a wurtzite Al$_{0.86}$Sc$_{0.14}$N(0001) capacitor with N-terminated MoN(0001) electrodes under short-circuit boundary conditions (8 cation planes thick, ordered alloy with zigzag chains of the rarer cation, NiAs-type MoN strained to fit the film, abrupt single-domain model, at the interface that the polarization points toward) was studied in r2SCAN+rVV10 (remark: not checked against measurements; an electrode reconstructed), where its interfacial Al–Mo contact density (Al in the film, Mo in the electrode) equals 4.9 per nm², its shortest Al(film)–Mo(electrode) distance equals 3.16 angstrom, its mean interfacial bond length between film Al and electrode Mo equals 3.16 angstrom, its interfacial Sc–Mo contact density (Sc in the film, Mo in the electrode) equals 4.9 per nm², its shortest Sc(film)–Mo(electrode) distance equals 3.31 angstrom and its mean interfacial bond length between film Sc and electrode Mo equals 3.31 angstrom.